compound & space group & system & theory & remark & result \\
\hline
AuLiO$_4$Sr$_2$ & P4/mmm, no. 123 & +1% biaxial strain in the (001) plane & HSE & - & calculated lowest direct band-gap energy E$_{dir}$ 2.996 eV; hole effective mass (harmonic mean over directions) 1.355 mₑ; E$_{strain}$ 2.177 meV/atom; mean in-plane stress (negative in compression) 2.728 GPa \\
AlLaO$_5$Si & C2/c, no. 15 & - & AM05 & doubtful: it includes the strain energy of another functional's geometry & heat of formation -3.09 eV/atom \\